Simulation summary

Within HSE06-D3(BJ)//r²SCAN+rVV10, the reaction Si2H6(g) → SiH3* + SiH3* (dissociative adsorption; SiH3 goes to the Ga atom and SiH3 to the As atom) at two bonded surface atoms (bare Ga and bare As) on clean GaAs (110) facet (1.35 nm² surface cell) (remark: r2SCAN+rVV10 missed its lab check on barriers) is found to have a surface reaction barrier from the adsorbed reactant, E<sub>act</sub> of 1.17 eV, an apparent activation energy (TS relative to the separated reactants) of 0.55 eV, a reverse barrier of 1.86 eV and an energetic span of the reaction path (largest rise from any state to a later one) of 1.17 eV.
Al/Ru-terminated RuAl(110) with H in a subsurface interstitial position (hydrogen overlayer of 10.5 atoms/nm² (8 per cell), most loosely bound atom at its most stable interstitial site 2.15–4.3 Å deep, others left adsorbed) was studied in rev-vdW-DF2, where its maximum displacement of a substrate atom due to all H atoms in the supercell equals 0.16 Å and its substrate distortion energy E<sub>dist</sub> per cell from all hydrogen atoms combined equals 0.42 eV.
Within PBE0-D3(BJ)/SMD//B3LYP-D4 with no outer waters, the aqueous conversion of [Sc(C10H12N2O8)(H2O)]⁻ (distorted pentagonal bipyramidal, singlet, ligand bound by 2 amine N and 4 carboxyl O) to [Sc(C10H12N2O8)(H2O)2]⁻ (dodecahedral, singlet, ligand bound by 2 amine N and 4 carboxyl O) (balanced by liquid water; ligand, in any protonation state: ethylenediaminetetraacetate) (remark: not checked against measurements) is found to have a standard Gibbs free energy change at 25 °C of 12.6 kJ/mol.
P on the Al site at the coincidence interface between IrAl(110) and O-terminated α-quartz SiO<sub>2</sub>(0001) (solute coverage 1 atom per 1.27 nm², 10:6 coincidence cell, 0° rotation, SiO<sub>2</sub> strained 1.4% and -0.6%) was studied in r²SCAN (remark: not checked against measurements; an idealized interface, with no sites tried inside the SiO2; the partner has distorted; the host has moments that may be an artifact), where its E<sub>seg</sub> at the most stable segregation site, relative to a substitutional site in bulk IrAl (negative if bound) equals -3.05 eV.
An O atom (bonded to 2 In and 2 Zn; 3.45 Å from the defect) at an O vacancy (charge +2; the missing O was bonded to 2 In, 1 Ga and 1 Zn; nearest metals In at 1.9 Å, Ga at 2.0 Å, In at 2.6 Å, In at 2.9 Å and Zn at 3.2 Å) in amorphous In-Ga-Zn oxide (In:Ga:Zn = 3:1:2) was studied in r²SCAN (remark: not checked against measurements; a learned potential made the glass; includes a lasting rearrangement of the glass; without the cell's charged background, about 0.2 eV higher per unit of positive charge; with the core hole its sign may differ), where its initial-state O 1s core-level shift (CLS) from the mean O binding energy in the defect-free film equals 0.04 eV and its ΔE<sub>B</sub>(O 1s, initial state) with respect to the same site in the defect-free cell equals -0.09 eV.
SiH4 adsorbed on Ir(111) precovered with 7.8 Cl per nm² (1.03 nm² cell) was studied in r²SCAN+rVV10//rev-vdW-DF2 (remark: the same calculation in rev-vdW-DF2 missed its lab check on clean surfaces; a pose with a barely broken bond is lower; an adsorbed state may be short-lived; only a state on top of the layer, and a chemisorbed one may have been missed; it may split as it lands; the search may have missed a lower arrangement of the layer), where its adsorbate binding energy (negative = attractive) equals -0.20 eV.
the gas-phase silylation MoCp2Cl2 + SiH4 → Mo(SiH3)CpCl2 + CpH was studied in transition-state theory with Eckart tunneling on ωB97M-V//ωB97X-D3(BJ) (remark: not checked against measurements; needs a change of spin, so may be far slower; another path, which needs no crossing of spins, may set the rate), where its log10 of the high-pressure-limit rate constant (cm³ molecule⁻¹ s⁻¹) for the triplet pathway at 100 °C equals -39.9, its log10 of the high-pressure-limit rate constant (cm³ molecule⁻¹ s⁻¹) for the triplet pathway at 200 °C equals -34.1, its log10 of the high-pressure-limit rate constant (cm³ molecule⁻¹ s⁻¹) for the triplet pathway at 300 °C equals -30.4 and its log10 of the high-pressure-limit rate constant (cm³ molecule⁻¹ s⁻¹) for the triplet pathway at 400 °C equals -27.7.
An indium–niobium defect pair (In<sub>Sn</sub>–Nb<sub>Sn</sub>) in rutile SnO<sub>2</sub> (P4<sub>2</sub>/mnm, #136) (charge +1, spin 1/2, about Cs symmetry, nucleus: Nb with 6 O at 1.90 to 2.05 Å, part of the defect, 5.02 Å from the atom with the most spin) was studied in HSE (remark: transition-metal guests' couplings missed their lab check), where its ⁹³Nb Fermi contact hyperfine coupling a<sub>iso</sub> equals -0.12 MHz and its axial part (A∥ − A<sub>iso</sub>)/2 of the niobium-93 hyperfine tensor equals 0.14 MHz.